Calculated properties

Compound  Space group  Case  Functional  Substitution energy E_sub [eV]
monoclinic Si3C2Ge  P21, monoclinic  C-site B (BC) (site 1 of 2), 1 in 8  DFT-PBEsol  0.26
tetragonal TiZrBa2O6  P4mm, tetragonal  O-site Cl (ClO) (next to 2 Zr), 1 in 24  SevenNet-0 (machine-learned potential)  3.17